At the PBEsol+SOC level, Ca2FeIr4Ge3 (P-4m2) shows a density of states within about 0.2 eV of the Fermi level of 0.577 states/eV per atom, a largest spin moment on one atom of 2.710 μB and a largest orbital moment on one atom, in size of 0.089 μB. At the SevenNet-0 (machine-learned potential) level, intermetallic Pd$_4$CdAg$_2$ (Immm) shows a volume of 16.8 Å³ per atom. According to HSE06+D3(BJ), C10H22MgN4O16P4 (P-1) has a computed smallest direct gap of 5.727 eV and a hole mass (harmonic mean over directions) of 6.514 m_e. According to DFT (r2SCAN), intermetallic La$_4$Ag$_5$Au (Amm2) has a formation energy of -0.37 eV per atom. At the HSEsol level, AlB2-type CrB$_2$ ((0001) biaxial strain, ε = +2%) (remark: doubtful) shows an energy relative to the unstrained cell of 14.17 meV/atom and a mean in-plane stress, positive in tension of 13.82 GPa. At the hybrid DFT (HSE06) level, ordered MgSn$_{0.5}$Si$_{0.5}$N$_2$ (I-42m) shows an electron effective mass of 0.26 electron masses. At the hybrid DFT (HSE06) level, intermetallic Pd$_2$Ga$_3$ (P6$_3$/mmc) shows a density of states within about 0.2 eV of the Fermi level of 0.298 states/eV per atom, an elastic constant C11 of 107.4 GPa, an elastic constant C12 of 111.5 GPa, an elastic constant C13 of 85.08 GPa, an elastic constant C33 of 177.0 GPa and an elastic constant C44 of 71.01 GPa. According to SevenNet-l3i5 (machine-learned potential), wolframite-type NiMoO$_4$ ((001) biaxial strain, ε = -3%) has an energy relative to the unstrained cell of 12.99 meV/atom and a mean in-plane stress, positive in tension of -6.492 GPa. At the r²SCAN+SOC level, intermetallic Sr$_2$InBi$_5$ (I4/mmm) (relaxed from Fmmm) shows a formation energy of -0.49 eV per atom. At the DFT (r2SCAN) level, intermetallic Ca$_2$TiRh$_3$ (R-3m) (ε$_{biax}$ = +3.6% in the (11-20) plane, all other strains zero) shows a density of states within about 0.2 eV of the Fermi level of 0.827 states/eV per atom, an energy relative to the unstrained cell of 34.34 meV/atom and a mean in-plane stress, positive in tension of 8.026 GPa. At the MACE-MPA-0 (machine-learned potential) level, intermetallic In$_6$GaBi (P4/mmm) ((100) biaxial strain, ε = -3%) shows an energy relative to the unstrained cell of 0.810 meV/atom and a mean in-plane stress, positive in tension of -0.235 GPa. At the HSEsol level, SnSb2Te4 (R-3m) (at 3 GPa) shows a computed smallest direct gap of 0.167 eV. At the HSE06+D3(BJ) level, C5H9NO3S (P1) (at 1.5 GPa) shows a lowest optical phonon at the zone centre (negative if imaginary) of 80.19 cm⁻¹. At the hybrid DFT (HSE06) level, ullmannite-type IrBiSe (uniaxial [111] strain of +1.6%) shows a computed smallest direct gap of 1.608 eV, an energy relative to the unstrained cell of 2.933 meV/atom and a uniaxial stress, positive in tension of 2.892 GPa. At the DFT (LDA) level, HfWSe$_4$ (hafnium tungsten selenide) (P-3m1) shows a computed band gap of 0.00 eV. At the PET-OMat-S (machine-learned potential) level, NiCr$_2$TiSe$_6$ (nickel chromium titanium selenide) (R3) shows a formation energy of -0.57 eV per atom. According to r²SCAN-L, Ni3Sn-type Ti$_3$In (+1% [1-100] uniaxial strain, lateral dimensions fixed) has a density of states within about 0.2 eV of the Fermi level of 0.948 states/eV per atom. At the DFT (r2SCAN) level, intermetallic NiAg$_8$In$_5$ (Amm2) (at a pressure of 10 GPa) shows a volume of 17.0 Å³ per atom. At the PET-OMat-S (machine-learned potential) level, ordered Cs$_{0.5}$K$_{0.5}$CaAs (P4mm) (remark: without LO-TO splitting) shows a highest zone-center phonon of 210 cm⁻¹. At the HSE12 level, CsMg$_2$Cd$_2$As$_3$ (cesium magnesium cadmium arsenide) (Pmmm) shows a computed smallest direct gap of 1.558 eV. According to SevenNet-l3i5 (machine-learned potential), intermetallic NiCu$_4$Al$_2$ (R-3m) (uniaxial [11-20] strain of +1.6%) has an energy relative to the unstrained cell of 0.918 meV/atom and a uniaxial stress, positive in tension of 1.396 GPa. At the DFT-PBEsol level, ordered Mg$_{1.5}$Cd$_{0.5}$Hf$_2$Co$_3$ (Pm) shows a volume of 15.7 Å³ per atom. At the rSCAN level, Mn$_2$CoGe (manganese cobalt germanide) (F-43m) shows a volume of 13.1 Å³ per atom. At the QSGW level, ordered Cs$_{0.5}$Rb$_{0.5}$MgBi (P4mm) shows a computed band gap of 1.29 eV.